First-principles data

When rhombohedral Cs2ZrTe3O12 (R-3m, No. 166) is calculated with r²SCAN+rVV10, the modulus of elasticity in shear is 86 GPa and the Young's modulus is 210 GPa.
When tetragonal Ti6In2N (P4/mmm, No. 123) is calculated with r²SCAN, the density is 5.98 g/cm³, the energy relative to the most stable decomposition products is 34 meV per atom, the E_coh is 4.82 eV atom⁻¹ and the DOS at E_F is 0.69 per eV per atom.
We ran PBEsol on the (011) face of orthorhombic Mo2NiB2 (NSP calculation) and found that its vacuum work function is 4.7 eV.
We ran r²SCAN on monoclinic Hg5I2 (C2/m, No. 12) and found that its calculated bandgap energy is 1.0 eV.
When triclinic Mg16Zn8TeSe15S8 (P1, No. 1) is calculated with r²SCANh, the formation energy per atom is -1.3 eV atom⁻¹.
We ran G₀W₀@r²SCAN, before the exciton on triclinic Te2O3F2 (P-1, No. 2) and found that its calculated G0W0 band gap without excitonic effects is 5.34 eV.
When the (001) face of tetragonal Nb3P (P42/n, No. 86) is calculated with r²SCAN, the specific surface energy is 2.4 J/m².
We ran r²SCAN on cubic La3Ga (Pm-3m, No. 221) (remark: the magnetic order is undecided) and found that its net magnetic moment μ is 0.1 μB/atom.
We ran HSE06 on pseudobrookite Ga2TiO5 and found that its calculated minimum direct band gap is 4.72 eV.
When chalcopyrite CuGaTe2 is calculated with r²SCAN+rVV10, the V/N is 27 Å^3/atom.
When triclinic Y7NbMo8F48 (P-1, No. 2) is calculated with r²SCAN+U (remark: the magnetic order is undecided), the net magnetic moment μ is 0.1 μB/atom.
We ran r²SCAN+rVV10, against HSE06's band edges on the point defect Pb(As) in realgar (As4S4) and found that its donor depth below E_c is 1.45 eV, its acceptor transition level relative to the valence band maximum is 1.11 eV and its energy separation between the deepest defect level and the nearest band edge is 1.11 eV.